Calculated properties

Calculations on the Pd-Fe-Pt compound PdFe5Pt in Cm with EAM (force field) (remark: doubtful: the cell and its end members may not have kept one structure) yield an E_mix (ref. PdPt6 and PdFe6, both C2/m) of -130.2 meV per atom.